Calculated properties

We ran r2SCAN+rVV10 with HSE06 band edges on BeSe(100) (F-43m) on Cu3VSe4(100) (P-43m) and found that its valence offset (film less substrate) is 0.658 eV and its conduction offset (film less substrate) is 2.30 eV.

We ran r2SCAN+rVV10 with HSE06 band edges on GeSe(001) (Pnma) on FeS2(100) (Pa-3) and found that its valence offset (film less substrate) is 1.10 eV and its conduction offset (film less substrate) is 0.196 eV.

We ran r2SCAN+rVV10 with HSE06 band edges on ZrO2(110) (Fm-3m) on BiVO4(010) (Pbcn) and found that its valence offset (film less substrate) is 0.464 eV and its conduction offset (film less substrate) is 1.91 eV.

We ran r2SCAN+rVV10 with HSE06 band edges on Cs2P3(001) (Fmmm) on MoSe2(0001) (P63/mmc), lattice match 2 and found that its valence offset (film less substrate) is 1.04 eV and its conduction offset (film less substrate) is 1.03 eV.

When V2O5(001) (P21/m) on Rb2HgO2(101) (I4/mmm) is calculated with r2SCAN+rVV10 with HSE06 band edges, the valence offset (film less substrate) is -1.78 eV and the conduction offset (film less substrate) is -2.34 eV.

We ran r2SCAN+rVV10 with HSE06 band edges on ZnO(0001)B (P63mc) on Si(111) (Fd-3m), lattice match 3 and found that its valence offset (film less substrate) is -2.24 eV and its conduction offset (film less substrate) is -0.831 eV. When the interface of ZnO with Si is measured, the valence band offset is 3.37 eV (Si's edge is the higher, film, B-doped hydrogenated microcrystalline Si on Al-doped ZnO, corrected for band bending, hard X-ray photoelectron spectroscopy).

When BaZrO3(110) (Pm-3m) on CdGeAs2(101) (I-42d) is calculated with r2SCAN+rVV10 with HSE06 band edges, the valence offset (film less substrate) is -2.68 eV and the conduction offset (film less substrate) is 1.55 eV.

When LaCrO3(100) (Pnma) on ZnSe(110) (F-43m) is calculated with r2SCAN+rVV10 with HSE06 band edges, the valence offset (film less substrate) is -1.50 eV and the conduction offset (film less substrate) is 0.567 eV.

When Se(10-10) (P3121) on CdS(10-10) (P63mc) is calculated with r2SCAN+rVV10 with HSE06 band edges, the valence offset (film less substrate) is 0.948 eV and the conduction offset (film less substrate) is 0.331 eV.

When K2Se(111) (Fm-3m) on Si(100) (Fd-3m), lattice match 2 is calculated with r2SCAN+rVV10 with HSE06 band edges, the valence offset (film less substrate) is -1.62 eV and the conduction offset (film less substrate) is 0.222 eV.

When NaCl(100) (Fm-3m) on Gd3BiO3(100) (C2/m) is calculated with r2SCAN+rVV10 with HSE06 band edges (remark: 4f levels left out), the valence offset (film less substrate) is -6.06 eV and the conduction offset (film less substrate) is 0.000342 eV.

We ran r2SCAN+rVV10 with HSE06 band edges on SrF2(111) (Fm-3m) on Sr2Ge(100) (Pnma) and found that its valence offset (film less substrate) is -7.71 eV and its conduction offset (film less substrate) is 0.574 eV.